Computed values

Compound & Space group & Case & Method & Anharmonicity σ, without zero-point motion, at 300 K by SCPH in a learned potential \\
\hline
Ag2Ga2TeSe3 & C2 & temperature: 300 & PET-MAD, anharmonic (SCPH), on a structure that the potential relaxed and DFT didn't & 0.28 \\
Ta2O2(Se2O5)(SeO3)2 & Pc & temperature: 300 & PET-MAD, anharmonic (SCPH), on a structure that the potential relaxed and DFT didn't & 0.28 \\